formula  space group  method  remark  formation energy [eV per atom]
Y₃Sc₃FeSb₂  No. 38  r²SCAN  -  -0.6
Cs₄InNbBr₁₂  No. 166  PET-MAD-S 1.6 (machine-learned potential)  -  -1.7
PbMgS₂  No. 140  r²SCAN+rVV10  -  -1.1
CrMoN₂  No. 8  GGA-PBE  doubtful: it includes the strain energy of another functional's geometry  -0.4